crystal & space group & case & theory & remark & result \\
\hline
the gas-phase dissociative electron attachment e⁻ + WCl4(NH2) → WCl4⁻ + NH2 & - & - & PBE0-D3(BJ)//ωB97X-D3(BJ) & not checked against measurements & Eth (thermochemical, 0 K) 0.96 eV \\
methylated a-SiO2 representing SiOCH, with surface densities of 2.8 nm⁻² for Si-CH3 and 1.4 nm⁻² for OH & - & reaction OH* + iPrOH → OiPr* + H2O (iPrOH = isopropanol), lateral cell area: 1.45 nm² & rev-vdW-DF2//r2SCAN+rVV10 & not checked against measurements; one patch of a glass that a learned potential made; the slab may have a lower form & reaction energy before product desorption, relative to the separated reactants -0.51 eV; overall energy change of reaction from isolated reactants to isolated products -0.27 eV; energy of desorption of the volatile product 0.24 eV \\
the reaction SiCl3CH3* → SiCl2CH3* + Cl* on W(110) & - & - & RPBE//rev-vdW-DF2 & not checked against measurements & reaction energy for separately adsorbed reactants and products -2.05 eV \\
ordered Hf0.5Zr0.5O2 & Pc, no. 7 & O self-interstitial neighboring an O self-interstitial (O_i–O_i), polar orthorhombic phase, Hf and Zr in alternate (001) planes, charge -1, spin 1/2, about C1 symmetry, nucleus: O with 1 Zr at 2.06 Å and 2 Hf at 2.07 to 2.18 Å, 2.55 Å from the atom with the most spin & DD-PBE0 on HSE06 geometries & this charge is never the stable one & isotropic hyperfine interaction with the oxygen-17 nucleus -4.90 MHz; A_dip(¹⁷O) (A∥ = A_iso + 2A_dip) -4.71 MHz; ¹⁷O quadrupolar coupling constant CQ 1.73 MHz; spin density integrated over the atom's Voronoi cell 0.025 electrons \\
hexagonal SiC (4H, P6₃mc) containing 3.8×10²⁰ B atoms/cm³ in place of 0.781% of the Si atoms & - & periodic neutral impurity centers of 3m symmetry, hexagonal site with a first shell of 4 C, pristine r2SCAN lattice vectors, non-SOC calculation & r²SCAN & not checked against measurements; another form is close in energy, and other methods may prefer it & penetration of the Fermi level into the valence band 0.077 eV; distance of the Fermi level below the bottom of the conduction band 2.628 eV \\
SiN on Si-terminated TaSi2(10-12) & - & - & RPBE//rev-vdW-DF2 & the same calculation in rev-vdW-DF2 missed its lab check & formation energy referenced to gas-phase NH3, SiH4 and H2 -0.39 eV \\
(111)-oriented SrTiO3/LaScO3 perovskite superlattice & - & 1 and 1 cation planes in turn, stress-free, space group Pc, pseudocubic axes a ≤ b ≤ c & LDA & the same calculation in r2SCAN+rVV10 missed its lab check; the cell is polar, so this may be a frozen ferroelectric's response; omits the quantum motion that keeps real SrTiO3 non-polar & frequency of the a-polarised soft phonon 139 1/cm; ω_soft (E ∥ b) 167 1/cm; soft-mode wavenumber along c 167 1/cm; a-axis soft-mode contribution normalized to the a-axis ionic dielectric constant 0.12; ratio of the soft-mode dielectric strength to the ionic permittivity along b 0.14; proportion of the ionic dielectric response along c arising from the soft phonon 0.14 \\
one Cl atom replacing one O atom in amorphous In-Ga-Zn oxide (In:Ga:Zn atomic ratio 2:2:1) & - & charge -1, as a chloride ion, with two electrons trapped near it, with Cl bonded to In at 2.73 Å & r²SCAN & a learned potential made the glass; in a larger cell the conduction band may take its electrons; the ion has left its site, so it's more like an interstitial near a neutral vacancy & highest defect-mode frequency in the harmonic, fixed-host approximation 178 1/cm; q_Bader of that Cl -0.72 e \\